Computed values

monoclinic ordered Hf0.5Ti0.5Ge0.5Si1.5 (C2) was studied in PET-OMat-S (machine-learned potential), where its volume per atom equals 15.7 Å³ per atom.

orthorhombic B4Al4P6SbAs (Imm2) was studied in PBEsol, where its volume per atom equals 16.8 Å³ per atom.

Within optB88-vdW, trigonal ordered W0.5Mo0.5Se1.5S0.5 (P3m1) is found to have a volume per atom of 20.6 Å³ per atom.

Within r²SCAN, CoAgCu2 (P3m1) is found to have a volume per atom of 13.0 Å³ per atom.